Ag5 Ba1 Sn2 (Immm) by r²SCAN → mean Bader basin volume (Ba) 28.1 Å³, mean Bader basin volume (Ag) 22.4 Å³, mean Bader basin volume (Sn) 25.6 Å³
C11H10Cl4N2Pd (P-1) by r²SCAN+rVV10 → mean Bader basin volume (N) 12.1 Å³, mean Bader basin volume (H) 5.9 Å³, mean Bader basin volume (Pd) 17.8 Å³, mean Bader basin volume (C) 10.2 Å³, mean Bader basin volume (Cl) 30.1 Å³
CuIBr3 (P-1) by r²SCAN+rVV10 → mean Bader basin volume (Cu) 14.3 Å³, mean Bader basin volume (I) 42.5 Å³, mean Bader basin volume (Br) 34.8 Å³
YbPtSi (Pnma) by r²SCAN → mean Bader basin volume (Yb) 14.7 Å³, mean Bader basin volume (Pt) 24.6 Å³, mean Bader basin volume (Si) 15.4 Å³
Be1 N2 Th1 (Cmcm) by r²SCAN → mean Bader basin volume (Be) 1.7 Å³, mean Bader basin volume (Th) 17.1 Å³, mean Bader basin volume (N) 14.2 Å³
Y2Pt6Ga (C2/m) by r²SCAN → mean Bader basin volume (Y) 14.1 Å³, mean Bader basin volume (Pt) 20.5 Å³, mean Bader basin volume (Ga) 11.0 Å³
Au12 Cu6 Mn1 (R-3) by r²SCAN → mean Bader basin volume (Mn) 10.8 Å³, mean Bader basin volume (Cu) 11.5 Å³, mean Bader basin volume (Au) 18.1 Å³
Ba2 Pd4 Sb3 Sr1 (P-4m2) by r²SCAN+rVV10 → mean Bader basin volume (Ba) 26.9 Å³, mean Bader basin volume (Sr) 18.4 Å³, mean Bader basin volume (Pd) 24.0 Å³, mean Bader basin volume (Sb) 28.3 Å³
Ni1 Pt3 Ti1 (C2/m) by r²SCAN → mean Bader basin volume (Ti) 8.8 Å³, mean Bader basin volume (Ni) 10.6 Å³, mean Bader basin volume (Pt) 17.4 Å³
C30H28F4N12O6 (P-1) by r²SCAN+rVV10 → mean Bader basin volume (C) 8.8 Å³, mean Bader basin volume (H) 5.4 Å³, mean Bader basin volume (O) 17.3 Å³, mean Bader basin volume (N) 13.2 Å³, mean Bader basin volume (F) 15.6 Å³
Mn9 O32 P8 (P-1) by r²SCAN+U → mean Bader basin volume (Mn) 9.8 Å³, mean Bader basin volume (P) 2.8 Å³, mean Bader basin volume (O) 15.7 Å³
ZrPdAl2 (Cmcm) by r²SCAN → mean Bader basin volume (Zr) 15.7 Å³, mean Bader basin volume (Pd) 28.5 Å³, mean Bader basin volume (Al) 12.0 Å³
Cu1 In1 S5 Zn3 (P1) by r²SCAN → mean Bader basin volume (Cu) 14.2 Å³, mean Bader basin volume (Zn) 13.2 Å³, mean Bader basin volume (In) 18.4 Å³, mean Bader basin volume (S) 26.0 Å³
Br6 La1 Mg1 Rb1 (P-31c) by r²SCAN+rVV10 → mean Bader basin volume (Rb) 29.5 Å³, mean Bader basin volume (La) 21.9 Å³, mean Bader basin volume (Mg) 6.0 Å³, mean Bader basin volume (Br) 43.7 Å³
Ag1 Al12 Ga6 (R-3) by r²SCAN → mean Bader basin volume (Ag) 21.9 Å³, mean Bader basin volume (Ga) 21.6 Å³, mean Bader basin volume (Al) 15.0 Å³
B1 La1 N1 Pt1 (P4/nmm) by r²SCAN → mean Bader basin volume (La) 19.3 Å³, mean Bader basin volume (Pt) 18.2 Å³, mean Bader basin volume (B) 5.3 Å³, mean Bader basin volume (N) 15.2 Å³
Cu5 Ir1 Sc6 (Cmmm) by r²SCAN → mean Bader basin volume (Sc) 11.2 Å³, mean Bader basin volume (Ir) 28.4 Å³, mean Bader basin volume (Cu) 21.5 Å³
Rh2 W1 Zn2 (Cmmm) by r²SCAN → mean Bader basin volume (W) 13.5 Å³, mean Bader basin volume (Rh) 15.8 Å³, mean Bader basin volume (Zn) 14.0 Å³
Cu1 Sb4 Sc2 (P-4m2) by r²SCAN → mean Bader basin volume (Sc) 12.5 Å³, mean Bader basin volume (Cu) 15.8 Å³, mean Bader basin volume (Sb) 30.3 Å³
T′-Nd2CuO4 by r²SCAN+U → mean Bader basin volume (Nd) 15.9 Å³, mean Bader basin volume (Cu) 12.1 Å³, mean Bader basin volume (O) 13.0 Å³
Br4 Ca1 Tl2 (Pbam) by r²SCAN+rVV10 → mean Bader basin volume (Tl) 32.2 Å³, mean Bader basin volume (Ca) 13.8 Å³, mean Bader basin volume (Br) 38.2 Å³
Y3SbO7 (P-1) by r²SCAN → mean Bader basin volume (Y) 12.5 Å³, mean Bader basin volume (Sb) 9.1 Å³, mean Bader basin volume (O) 14.2 Å³
LaPtP (P63/mmc) by r²SCAN → mean Bader basin volume (La) 20.4 Å³, mean Bader basin volume (Pt) 23.4 Å³, mean Bader basin volume (P) 19.9 Å³
Y11Zn4Al9 (Cmmm) by r²SCAN → mean Bader basin volume (Y) 17.5 Å³, mean Bader basin volume (Zn) 23.8 Å³, mean Bader basin volume (Al) 28.2 Å³
C14H24Br3CoN4 (P-1) by r²SCAN+rVV10 → mean Bader basin volume (N) 10.9 Å³, mean Bader basin volume (H) 6.1 Å³, mean Bader basin volume (Co) 8.1 Å³, mean Bader basin volume (C) 8.5 Å³, mean Bader basin volume (Br) 37.1 Å³
Au1 Ge2 La3 (Pnma) by r²SCAN → mean Bader basin volume (La) 26.0 Å³, mean Bader basin volume (Au) 27.1 Å³, mean Bader basin volume (Ge) 31.4 Å³
Al1 Fe1 Ir2 (P4/mmm) by r²SCAN → mean Bader basin volume (Ir) 20.3 Å³, mean Bader basin volume (Fe) 9.3 Å³, mean Bader basin volume (Al) 4.2 Å³
Cd1 Ho1 Ni4 (F-43m) by r²SCAN → mean Bader basin volume (Ho) 14.2 Å³, mean Bader basin volume (Ni) 13.2 Å³, mean Bader basin volume (Cd) 16.7 Å³
In1 Mn8 Ti3 (Cm) by r²SCAN → mean Bader basin volume (Ti) 11.9 Å³, mean Bader basin volume (Mn) 15.3 Å³, mean Bader basin volume (In) 20.1 Å³
Cl6 Li1 Rb2 Sb1 (Fm-3m) by r²SCAN+rVV10 → mean Bader basin volume (Rb) 29.1 Å³, mean Bader basin volume (Li) 3.5 Å³, mean Bader basin volume (Sb) 17.6 Å³, mean Bader basin volume (Cl) 32.1 Å³
Bi1 Rh1 Y1 (P-62m) by r²SCAN → mean Bader basin volume (Y) 15.7 Å³, mean Bader basin volume (Rh) 24.0 Å³, mean Bader basin volume (Bi) 27.0 Å³
Al1 Ca1 Pd1 (P-62m) by r²SCAN → mean Bader basin volume (Ca) 13.6 Å³, mean Bader basin volume (Pd) 31.6 Å³, mean Bader basin volume (Al) 15.2 Å³